crystal & space group & theory & remark & formation enthalpy [eV/atom] \\
\hline
LaAuO3 & Pm-3m & MS-PBEl & - & -1.34 \\
RuNb$_7$ & No. 229 & HSE06 hybrid DFT & - & -0.15 \\
PbCuInS$_3$ & No. 40 & PET-OMat-S (machine-learned potential) & - & -0.41 \\
In$_3$Cr$_2$Hf$_3$ & No. 71 & r2SCAN meta-GGA & not the ground state & -0.02 \\
IrZr$_3$ & No. 223 & MACE-MPA-0 (machine-learned potential) & - & -0.40 \\
VSiCSn & No. 25 & DFT-LDA & doubtful: it includes the strain energy of another functional's geometry & 0.90 \\
MgTaAu6 & P4/mmm & HSE06 hybrid DFT & - & -0.05 \\
Sr$_2$Ba$_2$NaB$_3$N$_6$ & No. 69 & HSE06 hybrid DFT & - & -1.06 \\
YWP3 & Cmcm & r2SCAN meta-GGA & - & -0.44 \\
ordered K$_{0.5}$Na$_{0.5}$Mg$_{0.5}$Cd$_{0.5}$Bi & No. 25 & r2SCAN meta-GGA & - & -0.48 \\
Sc3CoIn & P63/mmc & vdW-DF-cx & doubtful: it includes the strain energy of another functional's geometry & -0.35 \\
Tl$_2$ScYSe$_4$ & No. 1 & r2SCAN meta-GGA & - & -1.54 \\
CuAg$_2$NTe$_4$ & No. 112 & r2SCAN meta-GGA & - & 0.32 \\
CaS$_2$C$_2$O$_6$Br$_6$ & No. 148 & rev-vdW-DF2 & - & -1.02 \\
Ti$_2$Ta & No. 227 & HSE06 hybrid DFT & doubtful: it includes the strain energy of another functional's geometry & 0.18 \\
LiCuSe & P63/mmc & r2SCAN meta-GGA & - & -0.71 \\
SnZr$_2$ & No. 194 & HSE06 hybrid DFT & doubtful: it includes the strain energy of another functional's geometry & -0.55 \\
PdUAs$_2$ & No. 129 & MS-B86bl & doubtful: it includes the strain energy of another functional's geometry & -0.61 \\
Ni$_2$Cu$_2$RhTa & No. 44 & r2SCAN meta-GGA & - & -0.20 \\
ZrIrCo4 & F-43m & OFR2 & doubtful: it includes the strain energy of another functional's geometry & -0.27 \\
ordered Cs$_{0.5}$K$_{0.5}$O & No. 15 & HSE06 hybrid DFT & - & -1.01 \\
Na2HgSiSSe3 & Cm & GGA-PBEsol & - & -0.68 \\
Ga$_2$AlN$_2$P & No. 44 & r2SCAN meta-GGA & - & -0.62 \\
Ga$_2$GeTe & No. 31 & GGA-PBEsol & - & -0.13 \\